Calculated properties

Compound & Space group & System & Theory & Calculated minimum direct band gap [eV] \\
\hline
orthorhombic Al$_2$B$_3$N$_4$P & Imm2 & - & HISS & 2.571 \\
monoclinic Sn$_2$CaO$_5$ & C2/c & - & r2SCAN+D3(BJ)-ATM & 2.341 \\
chalcopyrite ZnSiN$_2$ & - & at 3 GPa & DD-RSH-CAM & 5.561 \\
orthorhombic Sr$_2$OI$_2$ & Ibam & +1% isotropic strain within the (100) plane & HSEsol+SOC & 4.016 \\
cubic PbFe$_2$Ti & Fm$\bar{3}$m & - & HSE06 & 1.304 \\
orthorhombic Hg$_2$MgSSe$_2$ & Cmc2$_1$ & - & HLE17 & 1.151 \\
SrPbCl2I2 & P-1 & - & rVV10 & 2.943 \\
trigonal GaInBP$_3$ & P3m1 & - & HSE06 & 0.906 \\